DFT results

[HSE06+D3] Hf2ZrS4Se2 [Cm]: computed smallest direct gap = 1.720 eV, hole mass (harmonic mean over directions) = 0.339 m_e
[HSE06] Al2NP [Pmc21], (110) surface, 12.0 Å film: computed smallest direct gap = 2.429 eV
[HISS] In2GaAlTe4(100) surface [I-42m], 8.3 Å film: computed smallest direct gap = 1.138 eV
[HSE12s] CdSn2O2Br2 [C2/m], 2D sheet, 2 layers: computed smallest direct gap = 3.013 eV
[PBEsol] Cd2OS(110) surface [Cmc21], 10.5 Å film (remark: doubtful: the cells may differ in a second way, such as a distortion that only some of them made, so their differences needn't come from the stated change): computed smallest direct gap = 0.688 eV
[HSE06] BiInSe3(100) surface [Pnma], 14.7 Å film: computed smallest direct gap = 1.714 eV
[HSE12] MgZn4Se4Te [Imm2]: computed smallest direct gap = 2.464 eV
[HSE06+D3(BJ)] Pt3Sn2SeS9 [Cm], 2D sheet, 2 layers: computed smallest direct gap = 1.991 eV
[rev-vdW-DF2] TiMnRhGe [F-43m]: computed smallest direct gap = 0.227 eV
[HSEsol] Li2PdBr6 [P-31m], 2D sheet, 2 layers: computed smallest direct gap = 2.329 eV
[LDA] Na2AgAsS4(100) surface [I-4], 10.5 Å film: computed smallest direct gap = 1.484 eV
[LDA] KCuH2 [C2/m]: computed smallest direct gap = 1.454 eV
[r2SCAN+rVV10] MgZrNi2Bi2(110) surface [I-42d], 10.9 Å film (remark: doubtful: the gap is so narrow that the bands may be crossed or inverted): computed smallest direct gap = 0.037 eV
[HSE06] Ba4SSe3 [R-3m], (11-20) surface, 9.2 Å film: computed smallest direct gap = 2.932 eV
[HSE06] CdHg4S2Se3 [I-4m2], (100) surface, 6.4 Å film: computed smallest direct gap = 1.479 eV
[BLYP] ordered In0.5Al0.5Se(001) surface [C2/c], 9.8 Å film: computed smallest direct gap = 1.661 eV